DFT results

interstitial H in amorphous InGaZnO4 of low density (4.75 g/cm³), mean over sites by HSE06 + transition-state theory with r²SCAN prefactors (remark: a learned potential made the glass; not checked against measurements) -> log10 of the proton hop rate (s⁻¹) to another O, lowest-barrier hop, charge state +1, 100 °C 3.8, log10 of the proton hop rate (s⁻¹) to another O, lowest-barrier hop, charge state +1, 250 °C 6.2, log10 of the proton hop rate (s⁻¹) to another O, lowest-barrier hop, charge state +1, 400 °C 7.7